Calculated properties

crystal  space group  system  theory  remark  result
Be in place of Al at the 180° domain wall on (21-30) in wurtzite AlN  -  an IDB* with a kink every 2½ cells, whose step moves those kinks, charge -1, one defect per 82 Å² of wall  HSE06 on r²SCAN+rVV10 geometries  not checked against measurements; uncorrected for its images' field, which can attract the wall  E_bind (defect–wall, positive when attractive) 0.153 eV; absolute domain-to-domain energy difference of the defect 0.000 eV
ZrSiO4  I41/amd  interstitial H  HSE06  a lower state may be missing  maximum stable charge state 1 e; minimum stable charge q_min -1 e
an isolated pair of neutral Re atoms  -  lowest electronic state found, classical scattering by the repulsive part of the potential, by centre-of-mass energy  scalar-relativistic CCSD(T)  not checked against measurements; less sure, as one determinant describes the pair poorly  momentum-transfer cross section at 100 eV 5.08 Å²
magnesium-doped P6₃mc GaN with 1.39% substitution on the gallium sublattice (6.1×10²⁰ dopant atoms/cm³)  -  periodically doped with neutral impurities, r2SCAN cell parameters from before doping, excluding SOC  r2SCAN  the same calculation in HSE06 missed its lab check  calculated band gap change of the undoped host at the same hole concentration in a jellium background 0.015 eV; absorption-edge blueshift for the pristine host with as many holes and a uniform compensating background 0.186 eV; optical mass of the pristine host at the same hole density with compensating jellium 1.48 m_e; unscreened ħω_p (undoped host, same hole concentration in jellium) 0.754 eV
pristine TiN (100) facet  -  C atom (bonded to 3 H and Si; one of 3 alike) of intact adsorbed SiMe3(NMe2), surface concentration Γ = 0.86 nm⁻²  r²SCAN ΔSCF on r²SCAN+rVV10 geometries  not checked against measurements  initial-state contribution to the C 1s core-level shift relative to C bonded to 3 H and Si in gas-phase SiMe3(NMe2), with the work function of the adsorbate-free surface added 0.88 eV
polar orthorhombic (Pca21) HfO2 with La on 6.25% of the cation sites, Y on 6.25% of the cation sites and compensating vacancies on 3.12% of the O sites  -  stress-free, one quasi-random Hf28La2Y2O62 cell  r²SCAN+rVV10  -  effective coordination number around La 6.8; average bond distance of La to its bonded neighbors 2.406 Å; effective coordination number around Hf 6.5; average bond distance of Hf to its bonded neighbors 2.126 Å; effective coordination number around Y 6.9; average bond distance of Y to its bonded neighbors 2.289 Å
gaseous SnMe(NMe2)⁺  -  doublet, cation of: (dimethylamido)(methyl)tin  ωB97X-D3(BJ)  -  Hirshfeld atomic charge of Sn 0.64 e; q_Hirshfeld(CH₃) -0.05 e; Hirshfeld charge on the NMe2 ligand 0.41 e; Hirshfeld spin on Sn 0.03; Hirshfeld spin population on CH₃ 0.05; Hirshfeld spin pop. on NMe2 0.92
amorphous InGaZnO_x (In/Ga/Zn molar ratio 5/1/6)  -  In atom (bonded to 6 O at 2.10 to 2.55 Å), melt-quench model no. 1, without defects  r²SCAN with semicore states  such values missed their lab check, which had only other elements; a learned potential made the glass  ¹¹⁵In nuclear quadrupole coupling constant (C_Q) -247 MHz
cubic GaAuLi2  F-43m  -  r²SCAN (VASP)  not checked against measurements  ballistic-limit conductance per cross-sectional area, current crossing the (001) plane 0.845 ×10¹⁵ S/m²; ballistic-limit conductance per cross-sectional area, current crossing the (110) plane 0.825 ×10¹⁵ S/m²; ballistic-limit conductance per cross-sectional area, current crossing the (111) plane 0.839 ×10¹⁵ S/m²; ballistic conductance per area, mean over all planes 0.835 ×10¹⁵ S/m²
HN(CH3)2 on Co(0001)  -  -  rev-vdW-DF2  -  d_min(N–Co), adsorbate N to surface Co 2.12 Å; d(C–N) in the adsorbate 1.48 Å
amorphous InGaZnO4 (cooled at 270 K/ps)  -  O atom (bonded to 2 In and 1 Ga; 3.27 Å from the defect) at interstitial H (charge +1; as a hydroxyl; nearest metals Zn at 2.6 Å, Zn at 2.6 Å, Zn at 2.7 Å, In at 2.9 Å and Ga at 3.1 Å)  LAK on r²SCAN geometries  such values missed their lab check; a learned potential made the glass  ¹⁷O quadrupolar coupling constant C_Q 3.71 MHz
the reaction Zr(N(CH3)2)2* → Zr(N(CH3)2)* + N(CH3)2* on Si-terminated ZrSi2(021) (axes c < a < b)  -  -  optB88-vdW//rev-vdW-DF2  the same calculation in rev-vdW-DF2 missed its lab check  forward barrier Ea,fwd, referenced to the adsorbed reactant 0.85 eV